Calculated properties

| compound | space group | functional | result |
|---|---|---|---|
| Sc2TaRu3 | Cmmm | DFT (r2SCAN) | average QTAIM atomic volume of Sc 9.8 Å3; average QTAIM atomic volume of Ta 13.6 Å3; average QTAIM atomic volume of Ru 21.0 Å3 |
| ordered W0.75Mo0.25S2 | P-6m2 | r2SCAN+rVV10 | average QTAIM atomic volume of W 12.7 Å3; average QTAIM atomic volume of Mo 12.4 Å3; average QTAIM atomic volume of S 20.9 Å3 |
| NdMnSbO | P4/nmm | DFT (r2SCAN) | average QTAIM atomic volume of Nd 18.6 Å3; average QTAIM atomic volume of Mn 15.2 Å3; average QTAIM atomic volume of Sb 36.1 Å3; average QTAIM atomic volume of O 13.8 Å3 |
| RuBr2F6 | P-1 | r2SCAN+rVV10 | average QTAIM atomic volume of Ru 9.3 Å3; average QTAIM atomic volume of Br 26.1 Å3; average QTAIM atomic volume of F 14.3 Å3 |
| CoVO3 | P-1 | r2SCAN+U | average QTAIM atomic volume of Co 9.0 Å3; average QTAIM atomic volume of V 7.0 Å3; average QTAIM atomic volume of O 11.4 Å3 |
| C12H28O4P2Se4 | P-1 | r2SCAN+rVV10 | average QTAIM atomic volume of C 9.0 Å3; average QTAIM atomic volume of H 7.2 Å3; average QTAIM atomic volume of P 8.7 Å3; average QTAIM atomic volume of O 14.7 Å3; average QTAIM atomic volume of Se 36.1 Å3 |
| KAmW4O12 | P4/mmm | r2SCAN+U | average QTAIM atomic volume of K 14.9 Å3; average QTAIM atomic volume of Am 17.8 Å3; average QTAIM atomic volume of W 9.3 Å3; average QTAIM atomic volume of O 13.3 Å3 |
| Ca2Pd2Zn15 | R-3m | DFT (r2SCAN) | average QTAIM atomic volume of Ca 13.8 Å3; average QTAIM atomic volume of Pd 18.9 Å3; average QTAIM atomic volume of Zn 15.6 Å3 |